Calculated properties

formula & space group & system & method & calculated smallest valence-to-conduction band gap at the same k-point [eV] \\
\hline
Ba$_{4}$Zr$_{3}$O$_{10}$ & I4/mmm & P = 12 GPa & HSE06 hybrid DFT & 4.953 \\